With r2SCAN+rVV10, we obtain for dimethylbis(methylcyclopentadienyl)hafnium adsorbed on a full inhibitor layer of acetic acid (bound by AcOH + OH* → C2H3O2* + H2O; 6.7 per nm²) on a-HfO2 with an OH site density of 6.7 sites/nm² (1.19 nm² surface unit cell) (remark: one patch of a glass that a learned potential made) a closest approach of the molecule's H to any inhibitor C atom of 2.64 Å, a vertical distance of the precursor's Hf above the undisturbed layer's highest heavy atom of 2.0 Å and an adsorbate net charge from Bader analysis of 0.02 e. Calculations on bis(ethylcyclopentadienyl)ruthenium adsorbed on a full inhibitor layer of butylphosphonic acid (bound by BuPO3H2 → PC4H10O3* + ½ H2; 5.4 per nm²) on bare W(110) (1.48 nm² cell) with r2SCAN+rVV10 yield a closest approach of the molecule's H to any inhibitor C atom of 2.73 Å, a vertical distance of the precursor's Ru above the undisturbed layer's highest heavy atom of 2.5 Å and an adsorbate net charge from Bader analysis of 0.01 e.